DFT results

| compound | symmetry | theory | computed band gap [eV] |
|---|---|---|---|
| LiCs2BS3 | #7 | PBE | 2.5 |